Computed values

Task: estimate the HSE result for FeNi3 (I4/mmm).
Answer: net magnetization 1.41 μB per atom
As measured, FeNi3 (Cu3Au type, Pm-3m) has a saturation moment per atom of 1.2 μB (ordered, approximate).

Q: What does TM give for UAl3 (Pm-3m, No. 221) (ε_[001] = +1.5%, uniaxial) (remark: not the ground state)?
A: The net magnetization is 0.60 μB per atom.